DFT results

Al$_{4}$MgZnO$_{8}$ [F$\bar{4}$3m, no. 216] (ε$_{biax}$ = +1% in the (111) plane) was studied in LDA, where its computed smallest direct gap equals 3.975 eV.
Within LDA, ZrSSe [P3m1, no. 156] is found to have an energy of formation of -1.5 eV/atom.